Crystal & Symmetry & System & Theory & Remark & CBM depth below vacuum [eV] & measured \\
\hline
Bi1 Sb1 Se1 Te2 & R3m & atomically thin sheet, 1L nanosheet & PBE+D3 & doubtful & 4.2 & - \\
monoclinic Ga2S3 & Cc & (010) surface, 6.6 Å film & PBE+D3(BJ) & - & 3.9 & - \\
Mg1 Se3 Zn2 (11-20) surface & P3m1 & t_film = 4.1 Å & DFT (LDA) & - & 3.6 & - \\
Pb1 S2 Sn1 (110) surface & P4/mmm & t_film = 8.8 Å & hybrid DFT (HSE06) & - & 3.3 & - \\
In6 S1 Se5 & Cm & atomically thin sheet, 1L nanosheet & PBE+D3(BJ) & doubtful & 4.4 & - \\
CdPbSTe & R3m & (11-20) surface, 6.3 Å film & DFT (r2SCAN) & - & 3.1 & - \\
BiSbTe3 & P21/m & sheet, 1 layer & PBE+D3(BJ) & - & 4.2 & - \\
Janus SnSSe & - & atomically thin sheet, 3-layer & DFT (LDA) & doubtful & 5.8 & - \\
GeSb2S2Te2 & - & neutral S-on-Te antisite (next to 3 Sb) in a sheet, 28-atom cell & HSE06@PBE & doubtful & 5.0 & - \\
alpha-quartz SiO2 & P3221 & (0001) surface, 7.3 Å film & DFT (LDA) & - & 5.1 & SiO2 (phase not stated): electron affinity 0.9 eV \\
As1 Ga3 P2 (11-20) surface & P3m1 & t_film = 7.8 Å & HSE06@PBE & - & 3.9 & - \\
Bi2 Se3 (010) surface & Pnma & t_film = 8.2 Å & DFT (LDA) & - & 4.3 & - \\
Hg4 Se1 Te4 Zn1 (11-20) surface & R3m & t_film = 6.7 Å & DFT (LDA) & - & 4.2 & - \\
As1 In5 P4 (100) surface & Imm2 & t_film = 4.2 Å & DFT-PBE & - & 3.6 & - \\
N1 Na1 Sn1 (11-20) surface & P63mc & t_film = 5.0 Å & DFT-PBEsol & - & 3.3 & - \\
Mg1 S5 Zn4 & - & slab model of the (11-20) surface, ~8 Å thick, indexed on the ordered crystal's axes, outermost S replaced by Te & HSE06@PBE & - & 3.1 & - \\